r²SCAN+rVV10 on rescaled rev-vdW-DF2 geometries run on Ta substituting for one Si atom at a depth of 4.4 Å in Si-terminated tetragonal WSi2(112) (remark: the same calculation in rev-vdW-DF2 missed its lab check on pure metals) finished: substitution energy E_sub (Ta on the Si site, elemental solid reference states) = 1.63 eV
r²SCAN+rVV10 on rescaled rev-vdW-DF2 geometries run on single Hf_Si defect 5.1 Å beneath the Si-terminated PtSi(011) surface, axes b < a < c (remark: the same calculation in rev-vdW-DF2 missed its lab check on pure metals) finished: substitution energy E_sub (Hf on the Si site, elemental solid reference states) = 0.13 eV
PBEsol on r²SCAN geometries run on Ir_W in a-Ru46W28N26, mean over sites (remark: not checked against measurements; a learned potential made the glass; only 2 sites gave a value) finished: E_f of the substitutional defect relative to bulk Ir and bulk W = 1.27 eV
RPBE on r²SCAN geometries run on Ti_Ta in a-Ta2N, mean over sites (remark: not checked against measurements; a learned potential made the glass) finished: E_f of the substitutional defect relative to bulk Ti and bulk Ta = -0.90 eV
rev-vdW-DF2 run on substitutional Br impurity at a lattice site 4.2 Å beneath the (0001) surface of Ru (remark: this method missed its lab check on pure metals) finished: incorporation energy of Br in place of Ru (Br supplied by gaseous HBr minus ½ H2, displaced atom going to crystalline Ru) = 4.13 eV
BEEF-vdW on rescaled rev-vdW-DF2 geometries run on O_Ti defect 1.1 Å beneath the Si/Ti-terminated (0001) surface of Ti5Si3, O relaxes off the site (remark: the same calculation in rev-vdW-DF2 missed its lab check on pure metals; a whole plane shifted sideways, so it may depend on the slab's size; metastable, as the impurity lies over 1 eV lower away from the site) finished: E_sub (O from H2O(g) − H2(g), Ti to Ti(s)) = 1.55 eV, segregation energy ΔE_seg referenced to a like site 3.8 Å beneath the surface (negative values favour this site) = -1.25 eV
RPBE on rescaled rev-vdW-DF2 geometries run on Ni-terminated δ-Ni2Si(100) with Ti substituted for one Si atom 3.5 Å below the surface, axes b < a < c (remark: the same calculation in rev-vdW-DF2 missed its lab check on pure metals; the clean slab may be magnetic) finished: substitution energy E_sub (Ti on the Si site, elemental solid reference states) = 0.68 eV
RPBE on rescaled rev-vdW-DF2 geometries run on In substituting for one Ir atom 2.2 Å beneath the stepped Ir(211) surface (remark: the same calculation in rev-vdW-DF2 missed its lab check on pure metals) finished: energy change on replacing one iridium atom with indium drawn from gaseous InH3 less 3/2 H2, the removed atom going to solid iridium = -1.22 eV, segregation energy ΔE_seg referenced to a like site 4.6 Å beneath the surface (negative values favour this site) = -0.41 eV